First-principles data

* hexagonal PtTe (No. 194): HSE06 density of states within about 0.2 eV of the Fermi level 0.468 states/eV per atom, mean Fermi velocity 7.036 10⁵ m/s